Computed values

crystal	symmetry	case	method	remark	result	experimental value
(10-11) hexagonal SrO surface	P6_3/mmc, no. 194	6.0 Å thick layer	N12-SX	-	calculated lowest direct bandgap 3.060 eV	bulk SrO (NaCl type, Fm-3m): smallest direct gap = 5.79 eV (single crystal, 2 K, direct gap at X point)
monoclinic ordered SnS1.6Se0.4	C2/m, no. 12	-	HSE06+D3(BJ)	-	calculated lowest direct bandgap 1.745 eV; reciprocal of the direction-averaged inverse hole effective mass 0.603 m₀	-
(1 0 1) tetragonal Cs3Au2Br surface	P4/mmm, no. 123	8.0 Å thick layer	PBEsol	-	calculated lowest direct bandgap 1.256 eV	-
(1 0 0) tetragonal ordered Cd0.6Zn0.4Se0.2Te0.8 surface	I-4m2, no. 119	6.6 Å thick layer	HSE06	-	calculated lowest direct bandgap 1.975 eV	-
orthorhombic Cs2CaClI3	Immm, no. 71	-	HSEsol	-	calculated lowest direct bandgap 4.952 eV	-
(1 0 0) tetragonal Cs2CuBrCl6 surface	I4/mmm, no. 139	3.7 Å thick layer	SG4	doubtful: the gap is so narrow that the bands may be crossed or inverted	calculated lowest direct bandgap 0.077 eV	-
CaRhSb2	R3m	(11-20) surface, 8.5 Å film	HSE06	-	calculated lowest direct bandgap 0.509 eV	-
LiCl2	P-1	(100) surface, 10.5 Å film	r2SCAN	-	calculated lowest direct bandgap 3.174 eV	-